First-principles data

| Compound | Case | Method | Remark | Result |
|---|---|---|---|---|
| amorphous gallium-zinc oxide (1:1 Ga:Zn) | 13 O atoms (those within 4 Å of the defect) at an O vacancy holding one H (charge +1; as H on metal; the missing O was bonded to 2 Ga and 1 Zn; nearest metals Ga at 1.5 Å, Ga at 2.1 Å, Zn at 2.3 Å, Ga at 3.3 Å and Ga at 3.4 Å) | DFT (r2SCAN) | not checked against measurements; a learned potential made the glass; without the cell's charged background, about 0.2 eV higher per unit of positive charge | average initial-state O 1s core-level binding energy shift relative to the same atoms in the defect-free structure 0.12 eV |
| uncovered (111) face of Y2O3 in its bixbyite form | reacted HCOOH (split into CHO2 (on Y) and H (on O)), coverage 0.52 per nm² | r²SCAN on r²SCAN+rVV10 geometries | other products may be lower | ΔVL on adsorption with respect to the adsorbate-free substrate -0.16 eV |